Calculated properties

triclinic Ag2AsPSe4 in No. 1 by r²SCAN+rVV10 shifted to the HSE06 gap => calculated onset above band gap 0.15 eV, onset of direct absorption at 10 per μm 2.54 eV, direct absorption at 589 nm 0.00 per μm, efficiency of an ideal solar cell 0.5 μm thick by direct absorption 14.6 %
hexagonal BeNa6O4 in No. 186 by r²SCAN => energy above hull 26 meV/atom, cohesive energy 3.63 eV/atom, density 2.75 g/cm³
RbBiSiS4 in P21/c by r²SCAN+rVV10 => hole mass (along b) 1.3 m_e, hole mass (at 17° from the normal to the bc plane) 3.6 m_e, hole mass (at 17° from c) 6.7 m_e
tetragonal Zn2Ir2BaB in No. 123 by r²SCAN => mean Bader charge (Ba) 1.22 e, mean Bader charge (Ir) -0.67 e, mean Bader charge (Zn) 0.09 e, mean Bader charge (B) -0.07 e
CaAsF5 in P21/c by r²SCAN => field gradient Vzz (Ca) -5.22 ×10²¹ V/m², field gradient's asymmetry (Ca) 0.40, quadrupole coupling size (Ca) 5.15 MHz, highest NQR line (Ca) 1.09 MHz, field gradient Vzz (As) -24.2 ×10²¹ V/m², field gradient's asymmetry (As) 0.12
monoclinic HfNa2GeSe4 in No. 10 by r²SCAN => distance to the next valence band 0.94 eV
rhombohedral PuLiNa2Br6 in No. 146 by r²SCAN+U => energy of formation -1.85 eV/atom
tetragonal Zn2GeSe4 in No. 121 by r²SCAN => hydrostatic bulk modulus 40.3 GPa